| crystal | space group | method | remark | bulk-to-shear modulus ratio | longitudinal sound velocity [km s⁻¹] | transverse elastic wave velocity v_t [km s⁻¹] | average speed of sound [km s⁻¹] | T_D [K] | κ_L,min [W/mK] |
|---|---|---|---|---|---|---|---|---|---|
| RhNiCo2 | I-4m2 | r2SCAN | metallic, and in good metals electrons carry most of the heat | 2.33 | 5.91 | 3.09 | 3.45 | 453 | 1.3 |